Compound, Space group, Case, Method, Remark, Static dielectric constant, observed
CdCN2, R-3m, "+1.5% uniaxial strain along [11-20], other dimensions held", r2SCAN meta-GGA, -, 11.6, -
YLaO2F2, P4mm, -, r2SCAN+D3(BJ), -, 14.4, -
Bi2TlO4F, C2/m, -, r2SCAN meta-GGA, -, 39.5, -
LiNbO3-type TiZnO3, -, "+3% biaxial strain in the (0001) plane, other dimensions held", r2SCAN meta-GGA, -, 41.7, "unstrained TiZnO3 (R-3): static permittivity = 19 (ceramic, at 10 GHz)"
La4S2TeSeH4, C2/m, +0.8% biaxial strain in the (001) plane, r2SCAN meta-GGA, -, 15.6, -
Nb2Ba2O7, C2/m, -3% uniaxial strain along [010], DFT (PBEsol), -, 8.5, -
InAlSe2, Cc, -, DFT (PBEsol), doubtful: it relaxed to a cell whose proportions differ from the given one's by over 8%, 25.0, -
ZnCs4P2, R-3m, -1.6% biaxial strain in the (0001) plane, DFT (PBEsol), -, 9.3, -
InNaK2I4, P2/m, "+1.5% uniaxial strain along [010], other dimensions held", r2SCAN meta-GGA, -, 9.6, -
CsSrH2F, P4/mmm, at 1 GPa, r2SCAN meta-GGA, -, 13.1, -
RbScO2, P63/mmc, -, r2SCAN meta-GGA, -, 16.7, -
NaRbBr2, R-3m, -, DFT (PBEsol), -, 6.2, -
chalcopyrite ZnSiSb2, -, -, DFT (PBEsol), doubtful, 18.2, -
Sr2TiGeO6, Fm-3m, -, DFT (PBEsol), -, 38.9, -
RbBrF2, P6_3/mmc, -, DFT-LDA, -, 4.9, -
Ca4AsSeSCl, I-4m2, -0.5% uniaxial strain along [100], r2SCAN meta-GGA, -, 11.9, -
SnPtScLi, F-43m, -, DFT (PBEsol), -, 24.0, -
AlGaN2, Cm, "+2.25% uniaxial strain along [100], other dimensions held", DFT (PBEsol), -, 9.8, -
V2CdZnCu2O8, C2/m, -, DFT (PBEsol), doubtful: two programs disagree under PBEsol, 15.9, -
Rb2K2AgF5, C2/m, -, r2SCAN meta-GGA, -, 7.3, -
TlLaNa2I6, R3, -, r2SCAN meta-GGA, -, 8.5, -
Ca3Al2As4, C2/c, -, DFT (PBEsol), doubtful, 19.3, -
BaGeAs2O8, C2/m, "-3% biaxial strain in the (001) plane, other dimensions held", r2SCAN meta-GGA, -, 8.8, -
CdCu2I4, I-42m, -, DFT (PBEsol), doubtful, 7.5, -